Calculated properties

Q: What does rev-vdW-DF2 give for the band of the C-C stretch of CH bonded to two C and Ir (mixed with the bend of CH bonded to two C and Ir; the 2nd highest in wavenumber of 3 such; one mode per cell) at the reacting site after the step RuCp2 → Ru(C5H5)* + C5H5* on pristine Ir(111) (lateral cell size 1.0 nm²) (remark: not checked against measurements; the product may have lower forms)?
A: The IR band intensity per simulation cell (electric field along the surface normal) is 0.0 km/mol.

Task: estimate the DFT (PBEsol) result for the band of the bend of OH bonded to Si (the lower in wavenumber of 2 such; one mode per cell) at the reacting site after the step O-H* + SiMe2(NMe2)2 → O-SiMe2(NMe2)* + HNMe2 on OH-terminated α-cristobalite SiO2(101) with 4.9 single Si-OH groups per nm² (lateral cell size 1.6 nm²) (remark: not checked against measurements; the product may have lower forms; rough, from few k-points).
Answer: IR intensity per cell summed over both in-plane directions 14 km/mol